Relaxed structures from a DFT study of Re on Zn's site in MgZnO2 (Pmc21)

They can include metastable forms and reference structures, such as a clean host or a free molecule. Learned potentials proposed many of the starting structures, and made any amorphous part.

A periodic cell (Mg16O32ReZn15, charge +5), relaxed in HSE06 with forces of up to 0.39 eV/Å left:
64
Lattice="-6.5291 5.614 5.1527 -6.5291 5.614 -5.1527 -6.5291 -5.614 5.1527" pbc="T T T"
Mg -6.529 4.425 -2.644
Mg -9.732 4.683 -2.595
O -8.172 3.732 -1.978
O -4.896 3.726 -1.95
O -9.795 6.507 -1.936
Zn -11.426 4.154 -0.15
Mg -9.657 0.846 -0.009
Mg -6.501 0.956 -0.027
Mg -3.292 0.956 -0.026
Zn -8.138 3.742 -0.023
Zn -4.897 3.696 0.034
Mg -13.072 6.618 0.025
Mg -9.778 6.619 0.025
Zn -11.426 9.312 -0.026
O -4.897 1.831 0.619
O -8.151 1.857 0.586
O -13.072 4.696 0.576
O -9.778 4.695 0.575
O -6.52 4.679 0.623
O -11.425 7.464 0.615
O -13.059 10.27 0.595
O -11.426 1.645 1.092
Mg -9.794 -1.19 2.508
Zn -14.997 2.005 2.469
Zn -7.852 2.006 2.469
Mg -13.182 4.736 2.506
Mg -9.668 4.737 2.506
Mg -6.589 -0.931 2.559
Zn -4.896 1.839 2.588
Mg -6.487 4.644 2.595
Zn -14.681 7.486 2.595
Zn -11.425 7.45 2.581
Re -11.43 1.795 2.863
O -11.424 3.549 2.916
O -4.896 -1.839 3.085
O -12.937 0.922 3.086
O -9.917 0.924 3.087
O -8.15 -1.881 3.174
O -6.526 0.893 3.216
O -14.693 3.75 3.16
O -8.158 3.75 3.16
O -4.896 3.711 3.17
O -16.352 6.541 3.185
O -13.065 6.525 3.172
O -9.785 6.526 3.172
O -11.425 1.9 4.892
Mg -6.665 -4.768 5.144
Zn -8.183 -1.872 5.13
Zn -14.694 3.715 5.137
Zn -8.157 3.716 5.137
Mg -13.118 0.894 5.284
Mg -9.732 0.894 5.286
Zn -11.426 3.848 5.435
O -8.171 -3.757 5.739
O -16.321 4.656 5.748
O -13.072 4.677 5.728
O -9.779 4.676 5.728
O -9.802 -0.936 5.775
O -14.662 1.869 5.764
O -8.188 1.869 5.764
Mg -9.835 -0.97 7.747
Zn -14.699 1.873 7.747
Zn -11.425 1.895 8.111
O -13.028 0.928 8.337

A periodic cell (Mg16O32ReZn15, charge +1), relaxed in HSE06 with forces of up to 0.12 eV/Å left:
64
Lattice="-6.5291 5.614 5.1527 -6.5291 5.614 -5.1527 -6.5291 -5.614 5.1527" pbc="T T T"
Mg -6.547 4.6 -2.63
Mg -9.795 4.672 -2.551
O -8.168 3.756 -1.989
O -4.898 3.784 -1.99
O -9.802 6.546 -1.97
Mg -13.032 0.978 0.04
Mg -9.824 0.978 0.04
Mg -6.535 0.974 -0.012
Mg -3.263 0.974 -0.012
Zn -11.427 3.713 0.025
Zn -8.161 3.758 -0.008
Zn -4.899 3.761 0.006
Mg -13.048 6.591 0.002
Mg -9.807 6.591 0.002
Zn -11.428 9.36 -0.019
O -8.168 1.875 0.567
O -4.899 1.872 0.574
O -13.052 4.704 0.574
O -9.803 4.705 0.574
O -6.536 4.699 0.622
O -11.427 7.494 0.599
O -13.063 10.314 0.569
O -11.428 1.865 0.814
Mg -9.778 -1.013 2.524
Zn -14.773 1.908 2.524
Zn -8.082 1.907 2.525
Mg -13.093 4.711 2.53
Mg -9.762 4.711 2.53
Mg -6.531 -0.942 2.601
Zn -4.899 1.881 2.559
Mg -16.328 4.672 2.6
Mg -6.527 4.672 2.599
Zn -14.707 7.491 2.587
Zn -11.427 7.504 2.58
Re -11.427 1.866 2.995
O -8.158 -1.858 3.163
O -4.898 -1.886 3.159
O -13.128 0.883 3.15
O -9.727 0.883 3.154
O -6.524 0.932 3.183
O -14.674 3.76 3.155
O -11.427 3.813 3.176
O -8.181 3.76 3.155
O -4.899 3.754 3.155
O -13.062 6.55 3.17
O -16.358 6.558 3.184
O -9.793 6.55 3.169
Zn -8.166 -1.857 5.144
Zn -14.682 3.751 5.146
Zn -8.174 3.75 5.146
Mg -13.11 0.928 5.165
Mg -9.744 0.928 5.167
Zn -11.428 3.849 5.235
O -11.427 1.883 5.522
O -8.159 -3.739 5.719
O -14.697 1.873 5.748
O -8.158 1.873 5.748
O -16.322 4.701 5.722
O -9.79 -0.916 5.775
O -13.074 4.723 5.776
O -9.782 4.723 5.777
Zn -14.676 1.877 7.74
Zn -11.428 1.875 7.676
O -13.026 0.944 8.338

A periodic cell (Mg16O32ReZn15, charge +5), relaxed in DD-RSH-CAM with forces of up to 0.23 eV/Å left:
64
Lattice="-6.5291 5.614 5.1527 -6.5291 5.614 -5.1527 -6.5291 -5.614 5.1527" pbc="T T T"
Mg -6.528 4.413 -2.648
Mg -9.735 4.691 -2.594
O -8.172 3.743 -1.985
O -4.896 3.729 -1.961
O -9.794 6.512 -1.935
Zn -11.425 4.191 -0.154
Mg -9.617 0.816 -0.007
Mg -6.491 0.949 -0.028
Mg -3.301 0.949 -0.028
Zn -8.139 3.741 -0.026
Zn -4.896 3.699 0.032
Mg -13.078 6.624 0.021
Mg -9.773 6.624 0.021
Zn -11.425 9.31 -0.03
O -4.896 1.831 0.614
O -8.139 1.851 0.584
O -13.078 4.71 0.578
O -9.773 4.71 0.578
O -6.521 4.687 0.624
O -11.425 7.455 0.604
O -13.067 10.258 0.602
O -11.426 1.626 1.114
Mg -9.794 -1.202 2.504
Zn -14.996 2.011 2.467
Zn -7.853 2.012 2.467
Mg -13.209 4.755 2.496
Mg -9.643 4.755 2.496
Mg -6.587 -0.923 2.559
Zn -4.896 1.841 2.588
Mg -6.482 4.653 2.591
Zn -11.425 7.444 2.575
Zn -14.688 7.489 2.597
Re -11.425 1.795 2.857
O -11.426 3.536 2.915
O -4.896 -1.834 3.09
O -12.923 0.929 3.095
O -9.927 0.928 3.095
O -8.15 -1.871 3.168
O -6.528 0.897 3.218
O -4.896 3.72 3.162
O -14.7 3.76 3.155
O -8.151 3.76 3.155
O -16.351 6.538 3.209
O -13.068 6.525 3.175
O -9.782 6.524 3.175
O -11.426 1.887 4.879
Mg -6.705 -4.799 5.146
Zn -8.183 -1.873 5.127
Zn -14.68 3.71 5.139
Zn -8.171 3.71 5.138
Mg -13.119 0.889 5.274
Mg -9.732 0.889 5.274
Zn -11.426 3.829 5.434
O -8.183 -3.763 5.737
O -13.065 4.68 5.737
O -9.786 4.68 5.737
O -9.801 -0.927 5.777
O -14.653 1.858 5.762
O -8.198 1.858 5.761
O -16.313 4.644 5.755
Mg -9.839 -0.961 7.744
Zn -14.692 1.875 7.75
Zn -11.425 1.894 8.138
O -13.029 0.924 8.361

A periodic cell (Mg16O32ReZn15, charge +4, net moment 1 μB), relaxed in DD-RSH-CAM with forces of up to 0.40 eV/Å left:
64
Lattice="-6.5291 5.614 5.1527 -6.5291 5.614 -5.1527 -6.5291 -5.614 5.1527" pbc="T T T"
Mg -6.52 4.481 -2.643
Mg -9.745 4.682 -2.571
O -8.159 3.748 -1.986
O -4.896 3.734 -1.962
O -9.791 6.518 -1.944
Zn -11.426 4.042 -0.079
Mg -6.507 0.94 -0.022
Mg -3.285 0.94 -0.022
Zn -8.128 3.73 -0.022
Zn -4.896 3.704 0.032
Mg -13.07 6.605 0.014
Mg -9.781 6.605 0.014
Zn -11.426 9.309 -0.029
Mg -9.704 0.861 0.062
O -8.144 1.847 0.585
O -4.896 1.826 0.601
O -13.08 4.697 0.57
O -9.771 4.697 0.57
O -6.521 4.693 0.627
O -11.425 7.449 0.603
O -13.063 10.252 0.592
O -11.426 1.687 0.993
Mg -9.802 -1.133 2.509
Zn -14.921 1.972 2.489
Zn -7.928 1.973 2.489
Mg -13.2 4.755 2.493
Mg -9.651 4.755 2.493
Mg -6.577 -0.932 2.581
Zn -4.896 1.849 2.577
Mg -6.496 4.663 2.601
Zn -14.697 7.487 2.597
Zn -11.425 7.461 2.579
Re -11.425 1.88 2.842
O -11.425 3.621 2.881
O -4.897 -1.857 3.123
O -12.93 0.911 3.066
O -9.921 0.911 3.066
O -8.163 -1.866 3.167
O -6.531 0.904 3.208
O -4.896 3.728 3.157
O -14.688 3.751 3.158
O -8.163 3.752 3.158
O -16.342 6.538 3.242
O -13.066 6.528 3.174
O -9.784 6.528 3.175
O -11.426 1.887 4.892
Zn -8.194 -1.884 5.131
Zn -14.685 3.713 5.148
Zn -8.166 3.713 5.148
Mg -6.618 -4.753 5.214
Mg -13.122 0.883 5.183
Mg -9.729 0.883 5.183
Zn -11.426 3.798 5.434
O -8.178 -3.767 5.738
O -16.317 4.638 5.745
O -9.802 -0.922 5.779
O -14.654 1.846 5.754
O -8.197 1.846 5.754
O -13.059 4.673 5.755
O -9.792 4.673 5.755
Zn -14.683 1.873 7.749
Mg -9.826 -0.952 7.754
Zn -11.425 1.866 8.135
O -13.038 0.924 8.395

A periodic cell (Mg16O32ReZn15, charge +3, net moment 2 μB), relaxed in DD-RSH-CAM with forces of up to 0.33 eV/Å left:
64
Lattice="-6.5291 5.614 5.1527 -6.5291 5.614 -5.1527 -6.5291 -5.614 5.1527" pbc="T T T"
Mg -6.534 4.527 -2.638
Mg -9.781 4.676 -2.557
O -8.166 3.757 -1.99
O -4.898 3.764 -1.973
O -9.795 6.53 -1.955
Mg -6.518 0.951 -0.012
Mg -3.279 0.951 -0.012
Zn -8.148 3.747 -0.015
Zn -4.899 3.728 0.025
Zn -11.428 3.836 0.047
Mg -13.052 6.585 0.01
Mg -9.802 6.585 0.01
Zn -11.427 9.334 -0.025
Mg -13.103 0.916 0.071
Mg -9.752 0.916 0.07
O -4.899 1.847 0.593
O -8.149 1.862 0.58
O -13.074 4.699 0.585
O -9.781 4.699 0.585
O -6.527 4.704 0.623
O -11.427 7.473 0.603
O -13.062 10.286 0.591
O -11.426 1.845 0.864
Mg -9.792 -1.083 2.516
Zn -14.879 1.96 2.502
Zn -7.978 1.959 2.502
Mg -13.147 4.734 2.516
Mg -9.707 4.737 2.516
Mg -6.545 -0.938 2.596
Zn -4.899 1.864 2.574
Mg -16.343 4.671 2.6
Mg -6.512 4.671 2.6
Zn -14.691 7.49 2.593
Zn -11.427 7.479 2.582
Re -11.433 1.85 2.871
O -11.426 3.68 3
O -13.002 0.93 3.058
O -9.858 0.935 3.06
O -8.161 -1.856 3.163
O -4.898 -1.861 3.184
O -6.532 0.917 3.198
O -4.899 3.745 3.155
O -14.683 3.761 3.162
O -8.172 3.761 3.162
O -16.34 6.547 3.229
O -13.062 6.534 3.18
O -9.792 6.536 3.18
O -11.426 1.873 4.945
Zn -8.178 -1.867 5.138
Mg -13.131 0.898 5.169
Mg -9.722 0.897 5.17
Zn -14.688 3.735 5.154
Zn -8.167 3.735 5.154
Zn -11.428 3.831 5.273
O -8.177 -3.752 5.732
O -14.676 1.855 5.747
O -8.178 1.855 5.747
O -16.322 4.673 5.744
O -9.799 -0.911 5.776
O -13.055 4.686 5.764
O -9.801 4.686 5.763
Zn -14.693 1.878 7.746
Zn -11.427 1.878 8.105
O -13.044 0.933 8.382

A periodic cell (Mg16O32ReZn15, charge +2, net moment 1 μB), relaxed in DD-RSH-CAM with forces of up to 0.35 eV/Å left:
64
Lattice="-6.5291 5.614 5.1527 -6.5291 5.614 -5.1527 -6.5291 -5.614 5.1527" pbc="T T T"
Mg -6.547 4.588 -2.625
Mg -9.794 4.684 -2.559
O -8.17 3.768 -1.989
O -4.9 3.795 -1.983
O -9.798 6.545 -1.959
Mg -6.522 0.961 -0.008
Mg -3.275 0.963 -0.007
Zn -8.16 3.759 -0.007
Zn -4.9 3.751 0.018
Mg -13.047 6.587 0.009
Mg -9.806 6.588 0.009
Zn -11.429 9.356 -0.015
Mg -13.074 0.945 0.071
Mg -9.78 0.944 0.064
Zn -11.427 3.775 0.078
O -8.153 1.872 0.575
O -4.899 1.867 0.587
O -13.069 4.71 0.592
O -9.788 4.711 0.594
O -6.533 4.709 0.621
O -11.427 7.489 0.603
O -13.066 10.304 0.593
O -11.426 1.858 0.782
Mg -9.78 -1.04 2.524
Zn -14.825 1.945 2.518
Zn -8.019 1.95 2.515
Mg -13.108 4.719 2.534
Mg -9.754 4.719 2.536
Mg -6.533 -0.931 2.595
Zn -4.897 1.881 2.572
Mg -16.335 4.677 2.597
Mg -6.523 4.68 2.596
Zn -14.684 7.499 2.593
Zn -11.429 7.501 2.584
Re -11.411 1.799 2.915
O -13.075 0.948 3.1
O -9.778 0.936 3.099
O -11.434 3.722 3.076
O -4.899 -1.853 3.191
O -8.156 -1.849 3.163
O -6.527 0.931 3.193
O -14.684 3.774 3.162
O -8.176 3.774 3.162
O -4.901 3.763 3.157
O -13.057 6.544 3.182
O -9.801 6.545 3.182
O -16.338 6.555 3.212
Zn -8.167 -1.857 5.145
O -11.425 1.867 5.061
Mg -13.128 0.916 5.161
Mg -9.726 0.915 5.175
Zn -14.682 3.749 5.154
Zn -11.428 3.84 5.19
Zn -8.174 3.751 5.156
O -8.174 -3.742 5.728
O -16.319 4.69 5.744
O -9.794 -0.907 5.775
O -14.687 1.866 5.751
O -8.166 1.866 5.75
O -13.056 4.705 5.769
O -9.801 4.706 5.768
Zn -14.698 1.881 7.746
Zn -11.429 1.889 8.05
O -13.047 0.941 8.37

A periodic cell (Mg16O32ReZn15, charge +1, net moment 2 μB), relaxed in DD-RSH-CAM with forces of up to 0.25 eV/Å left:
64
Lattice="-6.5291 5.614 5.1527 -6.5291 5.614 -5.1527 -6.5291 -5.614 5.1527" pbc="T T T"
Mg -6.515 4.559 -2.627
Mg -9.775 4.678 -2.551
O -8.164 3.743 -1.993
O -4.899 3.704 -1.985
O -9.776 6.543 -1.976
Mg -6.551 0.965 -0.002
Mg -3.246 0.965 -0.002
Zn -8.152 3.734 -0.006
Zn -4.899 3.726 0.005
Zn -11.428 3.762 0.001
Mg -9.795 6.585 -0.015
Zn -11.428 9.331 -0.022
Mg -13.026 0.958 0.059
Mg -9.828 0.959 0.054
O -4.899 1.835 0.574
O -8.187 1.855 0.589
O -13.068 4.709 0.562
O -9.787 4.71 0.562
O -6.528 4.677 0.635
O -11.428 7.459 0.59
O -13.055 10.291 0.569
O -11.427 1.918 0.815
Mg -9.812 -1.054 2.526
Mg -13.143 4.746 2.51
Mg -9.713 4.746 2.51
Mg -6.551 -0.936 2.601
Zn -14.677 1.855 2.559
Zn -8.179 1.855 2.559
Zn -4.899 1.855 2.558
Mg -16.334 4.648 2.604
Mg -6.52 4.649 2.605
Zn -11.427 7.447 2.582
Zn -14.725 7.484 2.578
Re -11.425 2.075 2.943
O -4.899 -1.878 3.129
O -11.428 3.966 3.128
O -8.162 -1.871 3.159
O -13.009 0.783 3.153
O -9.846 0.783 3.157
O -6.55 0.929 3.177
O -14.673 3.74 3.152
O -8.182 3.74 3.151
O -4.898 3.73 3.155
O -16.371 6.542 3.19
O -13.092 6.552 3.181
O -9.762 6.553 3.18
Zn -8.174 -1.881 5.146
Mg -13.101 0.887 5.134
Mg -9.754 0.887 5.138
Mg -6.531 0.971 5.137
Zn -14.682 3.739 5.144
Zn -8.174 3.739 5.143
Zn -11.428 3.88 5.263
O -11.427 1.901 5.408
O -8.14 -3.759 5.741
O -14.674 1.849 5.73
O -8.18 1.849 5.73
O -16.329 4.679 5.722
O -9.798 -0.937 5.787
O -13.08 4.717 5.782
O -9.775 4.718 5.782
Zn -14.658 1.869 7.731
Zn -11.428 1.87 7.694
O -13.013 0.928 8.346

A periodic cell (Mg16O32ReZn15, net moment 3 μB), relaxed in DD-RSH-CAM with forces of up to 0.34 eV/Å left:
64
Lattice="-6.5291 5.614 5.1527 -6.5291 5.614 -5.1527 -6.5291 -5.614 5.1527" pbc="T T T"
Mg -6.481 4.485 -2.591
Mg -9.764 4.724 -2.592
O -4.85 3.605 -2.018
O -8.166 3.745 -2.005
O -9.681 6.609 -2.041
Mg -3.329 0.95 -0.056
Mg -9.749 6.601 -0.065
Mg -6.547 0.96 -0.027
Zn -8.156 3.745 -0.007
Zn -4.934 3.755 -0.025
Zn -11.449 3.865 -0.021
Zn -11.419 9.358 0.003
Mg -9.806 0.971 0.062
O -11.416 7.456 0.53
O -8.167 1.865 0.568
O -4.926 1.859 0.568
O -13.104 4.742 0.565
O -9.782 4.731 0.553
O -13.068 10.331 0.605
O -11.452 1.968 0.67
O -6.559 4.616 0.737
Zn -14.584 2.02 2.425
Mg -6.539 -0.908 2.542
Mg -9.773 4.633 2.509
Mg -13.152 4.669 2.525
Zn -11.421 7.386 2.518
Mg -9.823 -0.946 2.581
Re -11.876 1.82 2.621
Zn -8.156 1.871 2.561
Zn -4.856 1.886 2.552
Zn -14.731 7.46 2.578
Mg -6.548 4.637 2.671
O -11.455 3.72 3.042
O -8.162 -1.826 3.113
O -9.757 0.929 3.141
O -9.803 6.463 3.138
O -4.891 -1.78 3.159
O -6.502 0.948 3.153
O -8.189 3.747 3.189
O -4.906 3.757 3.185
O -14.799 3.873 3.166
O -13.082 6.516 3.155
O -16.371 6.581 3.247
O -12.471 0.409 3.623
Zn -8.222 -1.797 5.095
Mg -9.833 0.979 5.099
Mg -6.551 0.986 5.113
Zn -14.72 3.755 5.136
Mg -6.609 -4.62 5.157
Zn -11.443 3.765 5.17
Zn -8.191 3.751 5.164
Mg -13.027 0.884 5.425
O -8.271 -3.694 5.556
O -9.853 -0.869 5.745
O -8.186 1.867 5.739
O -13.066 4.704 5.72
O -9.823 4.708 5.738
O -14.671 1.869 5.758
O -11.412 1.919 5.803
O -16.351 4.715 5.772
Mg -9.873 -0.876 7.72
Zn -14.729 1.889 7.768
Zn -11.422 1.942 7.779
O -13.055 0.939 8.327

A periodic cell (Mg16O32ReZn15, charge -1, net moment 2 μB), relaxed in DD-RSH-CAM with forces of up to 0.21 eV/Å left:
64
Lattice="-6.5291 5.614 5.1527 -6.5291 5.614 -5.1527 -6.5291 -5.614 5.1527" pbc="T T T"
Mg -6.467 4.522 -2.614
O -4.853 3.565 -2.045
O -8.153 3.76 -2.012
O -9.71 6.595 -2.03
Zn -4.96 3.786 -0.053
Mg -9.758 6.599 -0.062
Mg -6.55 0.956 -0.044
Mg -3.329 0.961 -0.048
Zn -11.455 3.847 -0.005
Zn -8.158 3.757 -0.01
Zn -11.419 9.352 -0.004
Mg -13.116 1.017 0.102
Mg -9.817 0.979 0.065
O -11.429 7.444 0.519
O -8.16 1.874 0.552
O -4.941 1.874 0.554
O -11.423 1.981 0.624
O -13.116 4.742 0.568
O -9.781 4.736 0.551
O -13.073 10.295 0.577
O -6.581 4.648 0.747
Mg -6.544 -0.908 2.538
Zn -8.139 1.884 2.548
Zn -4.85 1.898 2.541
Zn -14.533 1.983 2.484
Mg -13.132 4.616 2.537
Mg -9.781 4.628 2.511
Zn -11.426 7.358 2.508
Mg -9.843 -0.927 2.585
Mg -3.244 -0.894 2.552
Re -11.889 1.725 2.64
Zn -14.729 7.461 2.573
Mg -6.553 4.674 2.684
O -11.433 3.742 3.038
O -8.172 -1.815 3.117
O -9.705 0.943 3.137
O -6.492 0.952 3.146
O -13.09 6.495 3.142
O -9.8 6.462 3.144
O -4.898 -1.767 3.166
O -8.183 3.755 3.181
O -4.914 3.769 3.176
O -14.816 3.887 3.162
O -16.368 6.586 3.242
O -12.247 0.293 3.699
Zn -8.237 -1.799 5.106
Mg -9.874 0.99 5.076
Mg -6.568 0.978 5.109
Zn -14.721 3.752 5.124
Zn -11.457 3.753 5.099
Zn -8.204 3.749 5.156
Mg -13.031 0.919 5.37
O -8.282 -3.681 5.574
O -9.872 -0.858 5.732
O -8.206 1.864 5.735
O -13.071 4.708 5.717
O -9.835 4.71 5.731
O -14.686 1.87 5.776
O -11.425 1.938 5.838
O -16.355 4.714 5.77
Mg -9.878 -0.87 7.707
Zn -14.722 1.891 7.789
Zn -11.44 1.947 7.809
O -13.062 0.954 8.387

A periodic cell (Mg16O32ReZn15, charge +1), relaxed in DD-RSH-CAM with forces of up to 0.13 eV/Å left:
64
Lattice="-6.5291 5.614 5.1527 -6.5291 5.614 -5.1527 -6.5291 -5.614 5.1527" pbc="T T T"
Mg -6.547 4.613 -2.621
Mg -9.794 4.679 -2.557
O -8.167 3.763 -1.99
O -4.898 3.785 -1.993
O -9.801 6.546 -1.968
Mg -13.037 0.969 0.031
Mg -9.818 0.969 0.031
Mg -6.534 0.964 -0.008
Mg -3.263 0.964 -0.008
Zn -11.428 3.732 0.021
Zn -8.162 3.754 -0.005
Zn -4.899 3.757 0.008
Mg -13.048 6.584 0
Mg -9.807 6.584 0
Zn -11.428 9.362 -0.013
O -8.168 1.868 0.572
O -4.899 1.866 0.575
O -13.057 4.706 0.583
O -9.799 4.706 0.582
O -6.536 4.695 0.625
O -11.428 7.489 0.596
O -13.062 10.316 0.581
O -11.428 1.872 0.764
Mg -9.779 -1.001 2.531
Zn -14.766 1.904 2.534
Zn -8.089 1.904 2.534
Mg -13.095 4.72 2.534
Mg -9.76 4.72 2.534
Mg -6.532 -0.935 2.596
Zn -4.898 1.879 2.563
Mg -16.33 4.676 2.597
Mg -6.524 4.676 2.597
Zn -14.702 7.494 2.59
Zn -11.427 7.5 2.582
Re -11.427 1.867 2.943
O -4.899 -1.878 3.149
O -8.159 -1.851 3.162
O -13.117 0.888 3.175
O -9.738 0.888 3.175
O -6.525 0.933 3.185
O -14.677 3.764 3.155
O -11.427 3.814 3.158
O -8.178 3.765 3.155
O -4.898 3.757 3.157
O -16.354 6.558 3.178
O -13.063 6.551 3.179
O -9.792 6.551 3.178
Zn -8.164 -1.86 5.147
Zn -14.685 3.753 5.15
Zn -8.17 3.753 5.15
Mg -13.115 0.921 5.175
Mg -9.74 0.921 5.175
Zn -11.428 3.839 5.213
O -11.428 1.871 5.501
O -8.158 -3.746 5.725
O -14.699 1.87 5.747
O -8.156 1.87 5.747
O -16.323 4.702 5.734
O -9.79 -0.919 5.777
O -13.068 4.716 5.774
O -9.787 4.716 5.774
Zn -14.682 1.88 7.742
Zn -11.428 1.877 7.685
O -13.03 0.944 8.331

A periodic cell (Mg16O32ReZn15, charge +4, atomic moments summing to 1 μB), relaxed in r2SCAN with forces of up to 0.39 eV/Å left:
64
Lattice="-6.5291 5.614 5.1527 -6.5291 5.614 -5.1527 -6.5291 -5.614 5.1527" pbc="T T T"
Mg -6.524 4.487 -2.639
Mg -9.744 4.673 -2.576
O -8.163 3.739 -1.983
O -4.896 3.74 -1.949
O -9.794 6.51 -1.941
Zn -11.426 4.024 -0.089
Mg -9.732 0.89 0.045
Mg -6.512 0.95 -0.023
Mg -3.28 0.95 -0.023
Zn -8.127 3.722 -0.022
Zn -4.897 3.697 0.037
Mg -13.067 6.604 0.018
Mg -9.785 6.604 0.019
Zn -11.426 9.307 -0.023
O -8.153 1.846 0.589
O -4.896 1.824 0.61
O -13.079 4.685 0.566
O -9.773 4.685 0.567
O -6.522 4.681 0.629
O -11.426 7.453 0.613
O -13.056 10.268 0.584
O -11.426 1.718 0.944
Mg -9.798 -1.127 2.513
Zn -14.921 1.966 2.494
Zn -7.929 1.966 2.494
Mg -13.173 4.743 2.503
Mg -9.677 4.743 2.504
Mg -6.578 -0.941 2.577
Zn -4.896 1.85 2.58
Mg -16.347 4.645 2.604
Mg -6.504 4.645 2.604
Zn -14.692 7.485 2.589
Zn -11.425 7.473 2.585
Re -11.425 1.876 2.847
O -11.425 3.677 2.902
O -4.896 -1.857 3.106
O -12.97 0.891 3.081
O -9.881 0.891 3.081
O -8.158 -1.875 3.169
O -6.527 0.896 3.211
O -14.675 3.743 3.165
O -8.174 3.743 3.165
O -4.896 3.72 3.165
O -16.34 6.534 3.213
O -13.063 6.534 3.173
O -9.786 6.534 3.173
O -11.426 1.896 4.939
Zn -8.196 -1.892 5.13
Zn -14.695 3.717 5.15
Zn -8.156 3.717 5.15
Mg -6.59 -4.724 5.198
Mg -13.123 0.886 5.193
Mg -9.729 0.886 5.193
Zn -11.426 3.808 5.439
O -8.168 -3.768 5.742
O -16.325 4.654 5.736
O -13.067 4.677 5.745
O -9.784 4.676 5.745
O -9.8 -0.934 5.782
O -14.664 1.854 5.756
O -8.188 1.853 5.756
Zn -14.688 1.872 7.742
Zn -11.425 1.866 8.088
O -13.04 0.921 8.365
